Simulation summary

formula; space group; theory; computed band-gap energy [eV]
orthorhombic Ti2LaNaO6; #26; DD-RSH-CAM with spin-orbit coupling; 4.92